Relaxed structures from a DFT study of the etch step *Zn + *OH + HCl(g) + H2O(g) → *Zn-Cl + H2O(g) + H2O(g) (HCl turning OH into H2O, with H2O as the proton's relay) on hydroxylated wurtzite ZnO(0001), with 5.6 bridging OH per nm²

They can include metastable forms, forms that only their symmetry keeps from distorting, and reference structures, such as a clean host or a free molecule. Many lattices were held, and may come from another functional. Learned potentials proposed many of the starting structures, and made any amorphous part.

A slab (1 Cl, 11 H, 53 O and 48 Zn atoms), relaxed in r2SCAN+rVV10 with the first 54 atoms held:
113
Lattice="11.174 0 0 -5.587 9.677 0 0 0 25" pbc="T T F"
H 0.863 1.576 6
H 6.45 1.576 6
H 0.863 4.802 6
H 6.45 4.801 6
H 0.863 8.027 6
H 6.45 8.027 6
O 0.86 1.577 6.964
O 6.447 1.577 6.964
O 3.672 3.197 6.997
O 9.259 3.197 6.997
O 0.86 4.803 6.964
O 6.447 4.803 6.964
O -1.915 6.423 6.997
O 3.672 6.423 6.997
O 0.86 8.028 6.964
O 6.447 8.029 6.964
O -1.915 9.648 6.997
O 3.672 9.649 6.997
Zn 4.475 1.585 7.592
Zn 10.062 1.585 7.592
Zn 1.898 3.19 7.626
Zn 7.486 3.19 7.626
Zn -1.112 4.81 7.592
Zn 4.475 4.81 7.592
Zn -3.689 6.416 7.626
Zn 1.899 6.416 7.626
Zn -1.112 8.036 7.592
Zn 4.475 8.036 7.592
Zn -3.689 9.642 7.626
Zn 1.898 9.642 7.626
O 4.606 1.587 9.586
O 10.193 1.587 9.586
O 1.751 3.179 9.559
O 7.339 3.179 9.559
O -0.981 4.812 9.586
O 4.606 4.812 9.586
O 1.752 6.405 9.559
O 7.339 6.405 9.559
O -0.981 8.038 9.586
O 4.606 8.038 9.586
O -3.836 9.63 9.559
O 1.751 9.63 9.559
Zn 3.638 3.2 10.166
Zn 9.225 3.2 10.166
Zn -1.949 6.425 10.166
Zn 3.638 6.425 10.166
Zn -1.949 9.651 10.166
Zn 3.638 9.651 10.166
Zn 0.864 1.565 10.272
Zn 6.451 1.565 10.272
Zn 0.864 4.791 10.272
Zn 6.451 4.79 10.272
Zn 0.864 8.016 10.272
Zn 6.451 8.016 10.272
O 3.606 3.202 12.123
O 9.199 3.17 12.143
O -1.977 6.422 12.132
O 3.587 6.416 12.142
O -2.011 9.648 12.13
O 0.914 1.579 12.234
O 6.439 1.599 12.215
O 0.895 4.824 12.219
O 6.472 4.766 12.23
O 0.845 8 12.226
O 6.481 8 12.235
O 3.6 9.664 12.167
Zn 4.528 1.579 12.741
Zn 10.204 1.602 12.737
Zn -1.013 4.803 12.687
Zn 4.56 4.798 12.732
Zn 4.57 8.012 12.668
Zn -1.06 8.053 12.762
Zn 1.707 9.64 12.849
Zn 1.807 3.218 12.933
Zn 7.391 6.366 12.91
Zn 7.39 3.166 12.966
Zn 1.78 6.42 12.986
Zn -3.798 9.628 12.976
O -1.022 4.786 14.609
O 4.56 8.076 14.635
O 10.269 1.531 14.724
O 4.499 1.586 14.659
O 4.559 4.837 14.664
O -1.137 8.102 14.695
O 1.727 9.649 14.838
Zn 9.187 0.002 14.924
O 1.843 3.325 14.898
O 7.43 6.289 14.915
O 7.461 3.119 14.959
O 1.822 6.489 14.987
O -3.886 9.567 14.959
Zn -1.834 6.404 15.316
Zn -1.811 3.171 15.368
Zn 3.73 3.206 15.429
Zn 3.735 6.449 15.363
Zn 6.372 7.895 15.404
Zn 3.649 0.046 15.541
Zn 6.26 1.574 15.59
Zn 0.905 1.707 15.628
Zn 6.322 4.739 15.569
Zn 0.707 4.849 15.591
Zn 0.648 8.058 15.604
O -0.268 3.207 16.713
O 5.399 3.255 16.713
O -0.287 6.397 16.71
O 5.353 6.595 16.697
O -0.115 9.649 16.739
Cl 2.529 1.394 17.429
H 5.306 0.023 17.686
H -0.296 3.156 17.673
H 5.232 3.228 17.66
H -0.416 6.374 17.663
H 5.285 6.706 17.65

A slab (1 Cl, 11 H, 53 O and 48 Zn atoms), relaxed in r2SCAN+rVV10 with the first 54 atoms held:
113
Lattice="11.174 0 0 -5.587 9.677 0 0 0 25" pbc="T T F"
H 0.863 1.576 6
H 6.45 1.576 6
H 0.863 4.802 6
H 6.45 4.801 6
H 0.863 8.027 6
H 6.45 8.027 6
O 0.86 1.577 6.964
O 6.447 1.577 6.964
O 3.672 3.197 6.997
O 9.259 3.197 6.997
O 0.86 4.803 6.964
O 6.447 4.803 6.964
O -1.915 6.423 6.997
O 3.672 6.423 6.997
O 0.86 8.028 6.964
O 6.447 8.029 6.964
O -1.915 9.648 6.997
O 3.672 9.649 6.997
Zn 4.475 1.585 7.592
Zn 10.062 1.585 7.592
Zn 1.898 3.19 7.626
Zn 7.486 3.19 7.626
Zn -1.112 4.81 7.592
Zn 4.475 4.81 7.592
Zn -3.689 6.416 7.626
Zn 1.899 6.416 7.626
Zn -1.112 8.036 7.592
Zn 4.475 8.036 7.592
Zn -3.689 9.642 7.626
Zn 1.898 9.642 7.626
O 4.606 1.587 9.586
O 10.193 1.587 9.586
O 1.751 3.179 9.559
O 7.339 3.179 9.559
O -0.981 4.812 9.586
O 4.606 4.812 9.586
O 1.752 6.405 9.559
O 7.339 6.405 9.559
O -0.981 8.038 9.586
O 4.606 8.038 9.586
O -3.836 9.63 9.559
O 1.751 9.63 9.559
Zn 3.638 3.2 10.166
Zn 9.225 3.2 10.166
Zn -1.949 6.425 10.166
Zn 3.638 6.425 10.166
Zn -1.949 9.651 10.166
Zn 3.638 9.651 10.166
Zn 0.864 1.565 10.272
Zn 6.451 1.565 10.272
Zn 0.864 4.791 10.272
Zn 6.451 4.79 10.272
Zn 0.864 8.016 10.272
Zn 6.451 8.016 10.272
O 3.588 3.172 12.139
O 9.158 3.201 12.149
O -1.97 6.46 12.143
O 3.644 9.627 12.114
O -1.984 9.66 12.143
O 0.857 1.587 12.202
O 6.498 1.579 12.233
O 0.865 4.833 12.22
O 3.585 6.374 12.15
O 0.866 7.997 12.226
O 6.47 8.02 12.211
O 6.462 4.801 12.272
Zn 4.587 1.582 12.719
Zn 10.138 1.587 12.728
Zn -1.038 4.819 12.706
Zn 4.561 7.994 12.695
Zn 4.54 4.771 12.757
Zn -1.02 8.068 12.788
Zn 1.744 3.202 12.898
Zn 7.398 6.439 12.921
Zn 1.821 9.6 12.855
Zn -3.826 9.657 12.894
Zn 7.368 3.185 12.99
Zn 1.779 6.414 13
O -1.112 4.839 14.636
O 4.572 7.901 14.621
O 4.675 1.596 14.669
O 10.107 1.579 14.653
O 4.527 4.631 14.729
O -1.035 8.175 14.749
O 1.938 9.527 14.791
O 1.686 3.224 14.854
O -3.736 6.483 14.931
O -3.855 9.666 14.853
O 1.813 6.398 15.006
O 7.337 3.186 15.088
Zn 3.61 0.094 15.312
Zn 3.551 3.054 15.309
Zn 3.796 9.568 15.298
Zn 9.309 3.197 15.366
Zn 6.35 4.901 15.429
Zn 3.726 6.32 15.371
Zn -1.826 6.497 15.363
Zn 6.469 1.388 15.473
Zn 6.306 8.054 15.543
Zn 0.649 4.809 15.589
Zn 0.698 1.593 15.651
Zn 0.759 8.065 15.685
O -0.3 3.21 16.722
O 5.35 6.238 16.709
O -0.292 6.439 16.734
O 5.33 9.559 16.688
O 6.124 0.045 16.909
Cl 3.081 1.644 17.278
H 5.407 0.187 17.537
H 5.201 9.51 17.64
H -0.375 3.21 17.681
H 5.26 6.125 17.66
H -0.411 6.439 17.689

A slab (1 Cl, 11 H, 53 O and 48 Zn atoms), relaxed in r2SCAN+rVV10 with the first 54 atoms held:
113
Lattice="11.174 0 0 -5.587 9.677 0 0 0 25" pbc="T T F"
H 0.863 1.576 6
H 6.45 1.576 6
H 0.863 4.802 6
H 6.45 4.802 6
H 0.863 8.027 6
H 6.45 8.027 6
O 0.86 1.577 6.964
O 6.447 1.577 6.964
O 3.672 3.197 6.997
O 9.259 3.197 6.997
O 0.86 4.803 6.964
O 6.447 4.803 6.964
O -1.915 6.423 6.997
O 3.672 6.423 6.997
O 0.86 8.028 6.964
O 6.447 8.029 6.964
O -1.915 9.648 6.997
O 3.672 9.648 6.997
Zn 4.475 1.585 7.592
Zn 10.062 1.585 7.592
Zn 1.898 3.19 7.626
Zn 7.486 3.19 7.626
Zn -1.112 4.81 7.592
Zn 4.475 4.81 7.592
Zn -3.688 6.416 7.626
Zn 1.898 6.416 7.626
Zn -1.112 8.036 7.592
Zn 4.475 8.036 7.592
Zn -3.688 9.642 7.626
Zn 1.898 9.642 7.626
O 4.606 1.587 9.586
O 10.193 1.587 9.586
O 1.752 3.179 9.559
O 7.339 3.179 9.559
O -0.981 4.812 9.586
O 4.606 4.812 9.586
O 1.752 6.405 9.559
O 7.339 6.405 9.559
O -0.981 8.038 9.586
O 4.606 8.038 9.586
O -3.836 9.63 9.559
O 1.752 9.63 9.559
Zn 3.638 3.2 10.166
Zn 9.225 3.2 10.166
Zn -1.949 6.425 10.166
Zn 3.638 6.425 10.166
Zn -1.949 9.651 10.166
Zn 3.638 9.651 10.166
Zn 0.864 1.565 10.272
Zn 6.451 1.565 10.272
Zn 0.864 4.791 10.272
Zn 6.451 4.79 10.272
Zn 0.864 8.016 10.272
Zn 6.451 8.016 10.272
O 3.593 3.177 12.132
O 9.191 3.207 12.129
O -1.995 6.432 12.132
O 3.603 6.403 12.13
O -2.02 9.644 12.116
O 3.561 9.644 12.145
O 0.867 1.58 12.224
O 6.478 1.576 12.249
O 0.891 4.774 12.227
O 6.48 4.82 12.227
O 6.452 8.014 12.224
O 0.89 8.018 12.251
Zn 4.548 1.559 12.702
Zn 10.137 1.578 12.702
Zn -1.022 4.826 12.699
Zn 4.569 4.786 12.698
Zn 4.545 8.033 12.702
Zn -1.043 8.051 12.702
Zn 7.385 3.214 12.921
Zn 1.797 6.377 12.921
Zn -3.83 9.634 12.932
Zn 1.792 3.165 12.97
Zn 7.379 6.429 12.973
Zn 1.765 9.636 12.985
O 4.551 1.487 14.629
O 10.069 1.582 14.633
O 4.568 4.738 14.629
O -1.017 4.87 14.631
O 4.478 8.024 14.633
O -1.038 8.118 14.629
O 7.428 3.27 14.925
O 1.836 6.328 14.928
O -3.88 9.637 14.897
O 1.834 3.139 14.97
O 7.419 6.459 14.973
O 1.719 9.638 15.086
Zn -1.836 3.247 15.313
Zn 3.745 6.36 15.314
Zn 6.318 1.689 15.446
Zn 3.749 3.118 15.359
Zn -1.839 6.488 15.363
Zn 0.728 7.909 15.45
Zn -1.996 9.642 15.407
Zn 3.686 9.642 15.368
Zn 0.66 1.557 15.59
Zn 0.723 4.752 15.576
Zn 6.307 4.845 15.579
Zn 6.243 8.043 15.59
O 5.353 3.068 16.69
O -0.268 3.228 16.692
O 5.313 6.381 16.692
O -0.242 6.547 16.699
O 5.263 9.642 16.716
H 5.172 2.756 17.585
H -0.376 3.279 17.647
H 5.203 6.338 17.647
H -0.432 6.88 17.584
Cl -1.486 9.644 17.612
H 5.195 9.643 17.676

A slab (1 Cl, 11 H, 53 O and 48 Zn atoms), relaxed in r2SCAN+rVV10 with the first 54 atoms held:
113
Lattice="11.174 0 0 -5.587 9.677 0 0 0 25" pbc="T T F"
H 0.863 1.576 6
H 6.45 1.576 6
H 0.863 4.802 6
H 6.45 4.801 6
H 0.863 8.027 6
H 6.45 8.027 6
O 0.86 1.577 6.964
O 6.447 1.577 6.964
O 3.672 3.197 6.997
O 9.259 3.197 6.997
O 0.86 4.803 6.964
O 6.447 4.803 6.964
O -1.915 6.423 6.997
O 3.672 6.423 6.997
O 0.86 8.028 6.964
O 6.447 8.029 6.964
O -1.915 9.648 6.997
O 3.672 9.649 6.997
Zn 4.475 1.585 7.592
Zn 10.062 1.585 7.592
Zn 1.898 3.19 7.626
Zn 7.486 3.19 7.626
Zn -1.112 4.81 7.592
Zn 4.475 4.81 7.592
Zn -3.689 6.416 7.626
Zn 1.899 6.416 7.626
Zn -1.112 8.036 7.592
Zn 4.475 8.036 7.592
Zn -3.689 9.642 7.626
Zn 1.898 9.642 7.626
O 4.606 1.587 9.586
O 10.193 1.587 9.586
O 1.751 3.179 9.559
O 7.339 3.179 9.559
O -0.981 4.812 9.586
O 4.606 4.812 9.586
O 1.752 6.405 9.559
O 7.339 6.405 9.559
O -0.981 8.038 9.586
O 4.606 8.038 9.586
O -3.836 9.63 9.559
O 1.751 9.63 9.559
Zn 3.638 3.2 10.166
Zn 9.225 3.2 10.166
Zn -1.949 6.425 10.166
Zn 3.638 6.425 10.166
Zn -1.949 9.651 10.166
Zn 3.638 9.651 10.166
Zn 0.864 1.565 10.272
Zn 6.451 1.565 10.272
Zn 0.864 4.791 10.272
Zn 6.451 4.79 10.272
Zn 0.864 8.016 10.272
Zn 6.451 8.016 10.272
O 3.573 3.189 12.129
O -2.001 6.421 12.141
O 3.608 6.415 12.132
O -1.985 9.633 12.123
O 3.608 9.666 12.143
O 6.434 1.549 12.215
O 0.913 1.57 12.233
O 9.184 3.172 12.167
O 0.893 4.827 12.234
O 6.431 4.825 12.225
O 6.481 8.001 12.219
O 0.879 8.059 12.23
Zn 4.522 1.579 12.742
Zn 10.202 1.557 12.735
Zn -1.017 4.825 12.665
Zn -1.032 8.039 12.738
Zn 4.573 8.034 12.686
Zn 7.29 3.184 12.848
Zn 4.526 4.784 12.761
Zn 1.802 6.463 12.912
Zn -3.782 9.607 12.933
Zn 1.786 3.199 12.977
Zn 7.369 6.404 12.985
Zn 1.798 9.658 12.966
O -1.027 4.759 14.631
O 4.562 8.049 14.608
O -0.906 1.626 14.723
O 4.498 1.569 14.66
O 4.449 4.735 14.694
O -1.03 7.999 14.671
O 7.311 3.183 14.838
Zn 9.184 3.156 14.916
O 1.841 6.545 14.916
O -3.746 9.506 14.898
O 7.46 0.037 14.958
O 1.702 3.263 14.962
O 7.409 6.341 14.987
Zn 3.751 6.433 15.317
Zn 0.784 4.936 15.404
Zn -1.851 6.383 15.366
Zn -1.861 9.631 15.438
Zn 3.774 9.665 15.37
Zn 3.651 3.112 15.538
Zn 0.901 1.446 15.628
Zn 6.259 1.583 15.59
Zn 6.234 4.777 15.603
Zn 6.291 7.984 15.588
Zn 0.735 8.096 15.575
O 5.466 3.187 16.739
O -0.233 6.227 16.7
O 5.297 6.439 16.71
O -0.182 9.579 16.716
O 5.314 9.628 16.713
Cl 2.532 1.737 17.427
H 5.303 3.133 17.686
H -0.295 6.098 17.652
H 5.17 6.463 17.663
H -0.345 9.604 17.663
H 5.289 9.675 17.674
